Calculated properties

With BLYP, we obtain for IrPd3Al4 (No. 123) (remark: doubtful: it includes the strain energy of another functional's geometry) an energy of formation of -0.83 eV/atom.